Relaxed structures from a DFT study of a kink in the step along [1-10] on the (110) surface of Ir (Fm-3m); unreconstructed, from the vicinal (10 11 -2) surface with kinks 10.8 Å apart and terraces 10.1 Å wide

They can include metastable forms, forms that only their symmetry keeps from distorting, and reference structures, such as a clean host or a free molecule. Many lattices were held, and may come from another functional.

A slab (97 Ir atoms), relaxed in PBEsol:
97
Lattice="11.5062 0 0 1.9177 9.5885 0 0 0 24.3" pbc="T T F"
Ir 5.67 4.958 6.2
Ir 3.184 5.831 6.311
Ir 12.144 6.733 6.428
Ir 9.555 7.636 6.553
Ir 7.031 8.543 6.658
Ir 4.465 9.448 6.784
Ir 11.497 0.758 6.914
Ir 8.951 1.651 7.038
Ir 6.401 2.605 7.118
Ir 3.831 3.466 7.232
Ir 1.272 4.378 7.354
Ir 10.238 5.275 7.475
Ir 7.662 6.127 7.523
Ir 5.109 7.065 7.64
Ir 2.551 7.945 7.773
Ir 11.495 8.829 7.897
Ir 7.018 0.162 8.001
Ir 4.474 1.05 8.134
Ir 1.917 1.946 8.252
Ir 10.872 2.837 8.389
Ir 8.336 3.721 8.523
Ir 5.774 4.601 8.739
Ir 3.202 5.504 8.882
Ir 12.15 6.402 9
Ir 9.589 7.285 9.122
Ir 7.032 8.17 9.236
Ir 4.48 9.076 9.36
Ir 11.505 0.374 9.49
Ir 8.95 1.263 9.613
Ir 6.395 2.152 9.747
Ir 3.83 3.042 9.869
Ir 1.274 3.939 9.991
Ir 10.222 4.838 10.117
Ir 7.671 5.734 10.233
Ir 5.113 6.635 10.382
Ir 2.557 7.53 10.509
Ir 11.512 8.43 10.644
Ir 8.953 9.326 10.75
Ir 4.479 0.629 10.876
Ir 1.917 1.533 10.999
Ir 10.868 2.432 11.127
Ir 8.314 3.325 11.252
Ir 5.756 4.215 11.386
Ir 3.195 5.109 11.514
Ir 12.143 6.004 11.64
Ir 9.583 6.901 11.763
Ir 7.032 7.799 11.891
Ir 4.477 8.697 12.025
Ir 0 0 12.15
Ir 8.947 0.892 12.275
Ir 6.392 1.789 12.409
Ir 3.841 2.687 12.537
Ir 1.281 3.585 12.66
Ir 10.229 4.48 12.786
Ir 7.668 5.373 12.914
Ir 5.11 6.263 13.048
Ir 2.556 7.157 13.173
Ir 11.507 8.055 13.301
Ir 8.945 8.959 13.424
Ir 4.471 0.262 13.55
Ir 1.912 1.158 13.656
Ir 10.867 2.058 13.791
Ir 8.31 2.954 13.918
Ir 5.753 3.855 14.067
Ir 3.202 4.751 14.183
Ir 12.15 5.649 14.309
Ir 9.594 6.546 14.431
Ir 7.029 7.437 14.553
Ir 4.474 8.325 14.687
Ir 1.919 9.215 14.81
Ir 8.944 0.512 14.94
Ir 6.392 1.418 15.064
Ir 3.835 2.304 15.178
Ir 1.273 3.187 15.3
Ir 10.222 4.084 15.418
Ir 7.65 4.988 15.561
Ir 5.088 5.868 15.777
Ir 2.552 6.751 15.911
Ir 11.507 7.642 16.048
Ir 8.95 8.539 16.166
Ir 6.406 9.426 16.299
Ir 1.929 0.759 16.403
Ir 10.873 1.644 16.527
Ir 8.315 2.524 16.66
Ir 5.761 3.462 16.777
Ir 3.186 4.313 16.825
Ir 12.152 5.21 16.946
Ir 9.593 6.122 17.068
Ir 7.023 6.984 17.182
Ir 4.473 7.938 17.262
Ir 1.927 8.831 17.386
Ir 8.959 0.14 17.516
Ir 6.393 1.045 17.642
Ir 3.869 1.953 17.747
Ir 1.28 2.855 17.872
Ir 10.24 3.757 17.989
Ir 7.754 4.631 18.1

A slab (74 Ir atoms), relaxed in PBEsol:
74
Lattice="11.5062 0 0 1.9177 9.5885 0 0 0 21.3" pbc="T T F"
Ir 8.873 5.676 6.169
Ir 6.386 6.539 6.283
Ir 3.831 7.436 6.404
Ir 12.761 8.331 6.525
Ir 10.23 9.237 6.629
Ir 5.745 0.56 6.755
Ir 3.189 1.458 6.884
Ir 0.645 2.352 7
Ir 9.603 3.304 7.075
Ir 7.033 4.161 7.186
Ir 4.478 5.078 7.313
Ir 1.935 5.971 7.461
Ir 10.868 6.834 7.516
Ir 8.307 7.767 7.622
Ir 5.745 8.649 7.744
Ir 3.184 9.531 7.864
Ir 10.215 0.861 7.961
Ir 7.67 1.747 8.095
Ir 5.112 2.643 8.219
Ir 2.561 3.533 8.353
Ir 11.53 4.415 8.485
Ir 8.966 5.295 8.701
Ir 6.391 6.198 8.852
Ir 3.84 7.094 8.981
Ir 12.784 7.977 9.109
Ir 10.228 8.864 9.221
Ir 5.756 0.173 9.342
Ir 3.195 1.066 9.469
Ir 0.643 1.957 9.585
Ir 9.592 2.851 9.707
Ir 7.026 3.748 9.836
Ir 4.468 4.646 9.968
Ir 1.908 5.538 10.103
Ir 10.86 6.433 10.22
Ir 8.307 7.337 10.345
Ir 5.747 8.242 10.474
Ir 3.195 9.138 10.606
Ir 10.229 0.451 10.694
Ir 7.677 1.347 10.826
Ir 5.117 2.251 10.955
Ir 2.564 3.155 11.08
Ir 11.516 4.05 11.197
Ir 8.956 4.942 11.332
Ir 6.398 5.841 11.464
Ir 3.832 6.737 11.593
Ir 12.781 7.631 11.715
Ir 10.229 8.523 11.831
Ir 7.668 9.415 11.958
Ir 3.196 0.724 12.079
Ir 0.64 1.611 12.191
Ir 9.584 2.494 12.319
Ir 7.033 3.39 12.448
Ir 4.458 4.294 12.599
Ir 1.893 5.174 12.815
Ir 10.862 6.055 12.947
Ir 8.312 6.945 13.081
Ir 5.754 7.841 13.205
Ir 3.209 8.727 13.339
Ir 10.24 0.057 13.436
Ir 7.679 0.94 13.556
Ir 5.117 1.821 13.678
Ir 2.556 2.755 13.784
Ir 11.489 3.617 13.839
Ir 8.946 4.511 13.987
Ir 6.391 5.427 14.114
Ir 3.821 6.285 14.225
Ir 12.779 7.237 14.3
Ir 10.235 8.131 14.416
Ir 7.679 9.029 14.545
Ir 3.194 0.351 14.671
Ir 0.663 1.257 14.775
Ir 9.593 2.153 14.896
Ir 7.038 3.049 15.017
Ir 4.551 3.913 15.131
